Calculated properties

Within r2SCAN, a Zn atom (with a share of the trapped electrons; neighbours O at 1.96, 2.02 and 2.06 Å; nearest metal Zn at 2.46 Å; 1.78 Å from the defect) at an O vacancy holding one H (charge -1; as H on metal; the missing O was bonded to 5 Zn; nearest metals Zn at 1.8 Å, Zn at 1.9 Å, Zn at 2.1 Å, Zn at 2.2 Å and Zn at 2.3 Å) in amorphous In-Zn-O with In:Zn = 1:2 (remark: not checked against measurements; a learned potential made the glass; it may ionize in a larger cell; metals trap two of the electrons, and in HSE06 such forms are almost never as stable as charge +1; without the cell's charged background, about 0.2 eV higher per unit of positive charge; with the core hole its sign may differ) is found to have an initial-state chemical shift of the Zn 1s binding energy from its mean in the defect-free film of 0.70 eV and a Zn 1s BE shift (initial state only, same atom, defective minus pristine) of 0.41 eV.